Calculated properties

| Crystal | Space group | Theory | Result |
|---|---|---|---|
| Na₂VF₆ | C2/m, #12 | r2SCAN+U | electron effective mass 25.00 electron masses |
| LaSiF₇ | P2₁/c, #14 | r2SCAN shifted to the HSE06 gap | refractive index at long wavelengths 1.42; electronic permittivity 2.03; refractive index at 589 nm 1.43; birefringence at long wavelengths 0.016; birefringence at 589 nm 0.016; Abbe number 130 |
| K3NaV2O7 | C2/m | r²SCAN | electron mass (along b) 4.3 m_e; electron mass (at 4° from [101]) 6.5 m_e; electron mass (at 24° from c) 16 m_e |
| 2H-vanadium disulfide | - | r2SCAN+rVV10 shifted to the HSE06 gap | refractive index at long wavelengths 4.87; electronic permittivity 23.7; refractive index at 589 nm 3.31; birefringence at long wavelengths 2.614; birefringence at 589 nm 0.760; onset of direct absorption at 1 per μm 0.68 eV |